Q: What does PET-MAD-S 1.6 (machine-learned potential) give for Sn<sub>4</sub>ZnAlIn<sub>4</sub>Mg<sub>2</sub> (I222)?
A: The formation energy per atom is 0.0 eV/atom.

Q: What does BEEF-vdW give for Ga<sub>4</sub>NiCa (Pmma) (remark: doubtful: it includes the strain energy of another functional's geometry)?
A: The formation energy per atom is -0.4 eV/atom.

Task: estimate the DFT (r2SCAN) result for Ti<sub>4</sub>CO (I4<sub>1</sub>md).
Answer: formation energy per atom -1.4 eV/atom

Q: What does SevenNet-l3i5 (machine-learned potential) give for Sc6PdSi2 (P-62m)?
A: The formation energy per atom is -0.6 eV/atom.

Q: What does DFT (PBEsol) give for Al<sub>3</sub>Ga<sub>2</sub>PtSc<sub>3</sub> (P-62m)?
A: The formation energy per atom is -0.9 eV/atom.

Task: estimate the DFT (r2SCAN) result for Cu<sub>2</sub>Au<sub>4</sub>Ag<sub>4</sub>Mn (Cm).
Answer: formation energy per atom -0.1 eV/atom

Q: What does hybrid DFT (HSE06) give for Co<sub>3</sub>Ge<sub>4</sub> (C2/m)?
A: The formation energy per atom is 0.1 eV/atom.

Q: What does hybrid DFT (HSE06) give for Al<sub>2</sub>GaCu<sub>8</sub> (P-1) (remark: doubtful: it includes the strain energy of another functional's geometry)?
A: The formation energy per atom is -0.2 eV/atom.